DFT results

crystal & symmetry & case & method & ΔEf [eV] \\
\hline
Ti-Ir-Al compound TiIrAl5 & #123 & Ti_{Al}^{×} center (11-fold site), 28-atom cell, from the pure elements & r2SCAN & 0.21 \\